Calculated properties

With r²SCAN, we obtain for Zn₄SSe₂Te (No. 38) a lowest optical phonon at the zone centre (negative if imaginary) of 48.65 cm⁻¹, a mean lattice thermal conductivity at 300 K of 10.76 W/(m K) and a mean lattice thermal conductivity at 300 K with a single isotope of each element of 11.18 W/(m K).

Calculations on Ba₂ZrPdO₆ (No. 225) with GGA-PBEsol yield a lowest optical phonon at the zone centre (negative if imaginary) of 117.2 cm⁻¹ and a birefringence (extraordinary less ordinary index) of 0.000.

With vdW-DF2, we obtain for CdTl₄Sb₄Se (No. 160) a lowest optical phonon at the zone centre (negative if imaginary) of 15.20 cm⁻¹.

With GGA-PBEsol, we obtain for In₄Al₂As₃Bi₃ (No. 156) a lowest optical phonon at the zone centre (negative if imaginary) of 15.43 cm⁻¹.

Calculations on tetragonal zircon bismuth vanadate (No. 141) (-0.8% equibiaxial strain in (001)) with r²SCAN yield a lowest optical phonon at the zone centre (negative if imaginary) of 61.31 cm⁻¹, a mean electronic relative permittivity of 5.396, a long-wavelength refractive index (mean over directions) of 2.323 and a birefringence (extraordinary less ordinary index) of 0.316. When unstrained BiVO4 (phase not stated) is measured, the refractive index is 2.45 (single crystal, at 670 nm, mean refractive index).

Calculations on CaNi₄O₈ (No. 166) (+1% equibiaxial strain in (0001)) with SevenNet-l3i5 (machine-learned potential) yield a lowest optical phonon at the zone centre (negative if imaginary) of 118.5 cm⁻¹.

With r²SCAN, we obtain for LuCuO₂ (No. 166) a lowest optical phonon at the zone centre (negative if imaginary) of 112.9 cm⁻¹.

With r²SCAN, we obtain for indium monosulfide (No. 58) a lowest optical phonon at the zone centre (negative if imaginary) of 41.42 cm⁻¹, a mean electronic relative permittivity of 7.829 and a long-wavelength refractive index (mean over directions) of 2.798.

Calculations on MnMo₄ (No. 166) with GGA-PBEsol (remark: not the ground state) yield a lowest optical phonon at the zone centre (negative if imaginary) of 152.6 cm⁻¹.

With PET-OMAD-S (machine-learned potential), we obtain for Y3AuZn2 (P-3m1) a lowest optical phonon at the zone centre (negative if imaginary) of 47.89 cm⁻¹.

Calculations on LiAgAl₂Se₄ (No. 121) (shear strain of +3.6% between the [110] and [001] directions) with GGA-PBEsol yield a lowest optical phonon at the zone centre (negative if imaginary) of 53.71 cm⁻¹, a mean electronic relative permittivity of 6.101 and a long-wavelength refractive index (mean over directions) of 2.470.

Calculations on Au₂AlBSe₄ (No. 82) with PET-MAD-S 1.6 (machine-learned potential) yield a lowest optical phonon at the zone centre (negative if imaginary) of -35.70 cm⁻¹.

Calculations on Tl₂O₂ClI (No. 25) (+3.6% (001) biaxial strain, out-of-plane dimension fixed) with r2SCAN+D3(BJ) yield a lowest optical phonon at the zone centre (negative if imaginary) of 26.88 cm⁻¹.

Calculations on Co₂Ni₃Ag (No. 123) (-1.5% equibiaxial strain in (001)) with r²SCAN yield a lowest optical phonon at the zone centre (negative if imaginary) of 82.30 cm⁻¹.

Calculations on RbIn₂TlSe₄ (No. 187) with GGA-PBEsol yield a lowest optical phonon at the zone centre (negative if imaginary) of 34.04 cm⁻¹.

With DFT-LDA, we obtain for SrAgO₂ (No. 123) a lowest optical phonon at the zone centre (negative if imaginary) of 94.48 cm⁻¹.

With SevenNet-l3i5 (machine-learned potential), we obtain for Rh₂AuZn₃ (No. 65) a lowest optical phonon at the zone centre (negative if imaginary) of 73.88 cm⁻¹.

Calculations on ZrCuPdAl (No. 216) with GGA-PBEsol yield a lowest optical phonon at the zone centre (negative if imaginary) of 106.7 cm⁻¹, an electron-phonon coupling constant λ of 0.566 and an electrons' mean free path at 300 K of 4.153 nm.

Calculations on Hf₂V₃Cr (No. 166) with GGA-PBEsol yield a lowest optical phonon at the zone centre (negative if imaginary) of 140.8 cm⁻¹.

Calculations on LaIrC₂ (No. 63) with GGA-PBEsol yield a lowest optical phonon at the zone centre (negative if imaginary) of 101.0 cm⁻¹.

Calculations on Cs₂AuInH₆ (No. 8) with GGA-PBEsol yield a lowest optical phonon at the zone centre (negative if imaginary) of 30.77 cm⁻¹, a mean electronic relative permittivity of 3.613 and a long-wavelength refractive index (mean over directions) of 1.901.

With HSE, we obtain for LaAuS₂ (No. 51) a lowest optical phonon at the zone centre (negative if imaginary) of 31.23 cm⁻¹.

With GGA-PBEsol, we obtain for PbCd₃Se₂S₂ (No. 5) (shear strain of +3% between the [001] and [010] directions) a lowest optical phonon at the zone centre (negative if imaginary) of 33.15 cm⁻¹, a mean electronic relative permittivity of 7.236 and a long-wavelength refractive index (mean over directions) of 2.690.

With r²SCAN, we obtain for CsVOBrCl₃ (No. 1) (+1% equibiaxial strain in (100)) a lowest optical phonon at the zone centre (negative if imaginary) of 43.44 cm⁻¹.